DFT results

HSE06 predicts that the Cu_Si defect in 3C-carborundum (3C polytype, charge -2, spin 1/2, about C1 symmetry, nucleus: C with 3 Si at 1.81 to 1.83 Å and 1 Cu at 2.02 Å, 2.02 Å from the atom with the most spin) has a smallest-magnitude principal value of the ¹³C hyperfine tensor of 14.4 MHz, a ¹³C hyperfine principal value A_2 (intermediate in magnitude) of 15.1 MHz, a ¹³C hyperfine principal value A_zz (largest in magnitude) of 45.9 MHz and a core contribution to A_iso(¹³C) of -11.0 MHz.